Calculated properties

[r2SCAN+rVV10] a-SiCN:H (39 at.% H, Si36N22C28H54), reaction Si-N + H2O → Si-OH + H-N of one molecule with one Si-N bond, for one representative 1.72 Å Si–N bond, attacked Si coordinated by 4 N, leaving N by 3 Si, at 120° and 127° to the breaking bond (remark: the glass is a bond-switching model): zero-point vibrational energy correction for the pre-reactive complex with respect to the separated molecule and glass = 0.06 eV